Computed values

1. Ra2Si in Pnma: Boltzmann equation in r2SCAN share of the lattice thermal conductivity that is tunnelling between modes at 300 K by the Boltzmann equation in r2SCAN 10.67 %, ratio of the lattice thermal conductivity in r2SCAN at 300 K in the best direction to that in the worst 1.11, lattice thermal conductivity in r2SCAN at 300 K in the worst direction 0.76 W/(m K), mean width of the phonons, as a share of their frequency, in r2SCAN at 300 K 2.9 %, mean lattice thermal conductivity at 300 K by the Boltzmann equation in r2SCAN 0.81 W/(m K)
2. Ti2InN MAX phase: r2SCAN logarithmic mean energy of the phonons that couple in r2SCAN 27.7 meV, London penetration depth without defects in r2SCAN 70 nm, coherence length without defects in r2SCAN 327 nm, spread of the superconducting gap over the Fermi surface in r2SCAN 119 %, product of λ and the phonons' mean square energy in r2SCAN 537 meV²
3. MgPtF6 in Fm-3m: a fit to the RPA's screening (on r2SCAN's bands) inverse range of the screening 1.35 Å⁻¹
4. Hf2Sn in P63/mmc, (11-20) surface: r2SCAN+rVV10 work function 4.2 eV
5. YAlGeO5 in Pbam: r2SCAN with independent particles and HSE06's gap, where absorption reaches 1 per μm photon energy at which absorption reaches 1 per μm 5.99 eV
6. Ag2ZnSiTe4(1 0 0) surface in I-4: r2SCAN+rVV10 (remark: perhaps lowered by a distortion) surface energy 0.5 J/m²
7. CdSiN2 in I-42d: r2SCAN (remark: without LO-TO splitting) highest zone-center phonon 921 cm⁻¹
8. AgZn2GaS4 in Pmn21, temperature: 300: r2SCAN lattice thermal conductivity along c at 300 K by the Boltzmann equation in r2SCAN 4.47 W/(m K)
9. CaAs2O6 in P-31m: r2SCAN formation energy -1.9 eV per atom
10. TiW8 in I4/mmm: r2SCAN ratio of the second-greatest to the greatest of the three principal plasma energies 0.98, share of sunlight that a flat surface absorbs 38 %, transmittance of daylight through a film 10 nm thick 20 %, plasmonic quality −ε1/ε2 at 633 nm 0.06, reflectance at 633 nm 58 %, contrast of the reflectance between polarisations at 633 nm 2 points
11. half-Heusler LiAlSi: r2SCAN depth of absorption at 30.4 nm by TDDFT 485.9 nm, depth of absorption at 58.4 nm by TDDFT 144.8 nm, reflectance at 30.4 nm by TDDFT 0.08 %, reflectance at 58.4 nm by TDDFT 2.4 %, depth of absorption at 30.4 nm over that at 58.4 nm 3.4
12. FeSi-type RuGe(1 1 1) surface: PBEsol (remark: may be polar) surface energy 2.1 J/m²
13. AgZn2InS4 in I-4, temperature: 300, grain: 20: Boltzmann equation in PET-MAD, on a structure that the potential relaxed and DFT didn't share of the lattice thermal conductivity that is tunnelling between modes at 300 K by the Boltzmann equation in a learned potential 3.78 %, share of the heat-carrying phonons' scattering that is by four-phonon collisions at 300 K by the Boltzmann equation in a learned potential 23.2 %, free path beyond which half of the heat is carried at 300 K by the Boltzmann equation in a learned potential 40.2 nm, lattice thermal conductivity along a at 300 K by the Boltzmann equation in a learned potential 2.85 W/(m K), lattice thermal conductivity along b at 300 K by the Boltzmann equation in a learned potential 2.85 W/(m K), lattice thermal conductivity along c at 300 K by the Boltzmann equation in a learned potential 2.16 W/(m K)
14. Ruddlesden-Popper K3Mn2F7: r2SCAN+U with the gap of HSE06, with independent particles film's extinction coefficient k at 365 nm 0.00, film's refractive index n at 365 nm 1.47
15. SiS2 in P63mc: HSE06+D3 theoretical band gap 2.1 eV
16. Bi3AsTe6 in R3m: r2SCAN with independent particles and HSE06's gap spread of the onset of absorption between polarisations 0.00 eV, electronic permittivity by independent particles 24.41, limiting solar efficiency of a film 500 nm thick 23.1 %, absorption coefficient at 589 nm 72.47 per μm
17. Cs2CdTe2 in Ibam: r2SCAN lattice thermal conductivity in its best direction at 300 K by the Boltzmann equation in r2SCAN 0.80 W/(m K)
18. LiSc3O4 in I4/mmm: r2SCAN volume 10 Å³ per atom
19. NiO in Fm-3m: Boltzmann equation in r2SCAN+U (remark: without scattering by spins) ratio of the best direction's lattice thermal conductivity to the worst's at 300 K by the Boltzmann equation in r2SCAN+U 1.00, lattice thermal conductivity in its worst direction at 300 K by the Boltzmann equation in r2SCAN+U 41.95 W/(m K), mean lattice thermal conductivity at 300 K by the Boltzmann equation in r2SCAN+U 41.95 W/(m K), mean lattice thermal conductivity in r2SCAN+U at 300 K in grains of 50 nm 15.2 W/(m K); vs observed: thermal conductivity = 45 W/(m K) (298 K)
20. Mg3OsO6 in R-3: r2SCAN, with independent particles film's extinction coefficient k at 248 nm 0.41, film's refractive index n at 248 nm 1.57
21. Mg2Ge2As3P in C2: r2SCAN+rVV10 magnetic moment 0.0 μB per atom
22. Sc3VO6 in R-3: r2SCAN, with PBEsol+U's ε∞ static dielectric constant 15
23. Hf6N in P-31m: the bands' velocities (r2SCAN, with PBEsol's spin-orbit correction) plasma energy in r2SCAN, with any correction for spin-orbit coupling 2.32 eV
24. CaTh4As5(1 0 5) surface in Immm: r2SCAN work function 3.0 eV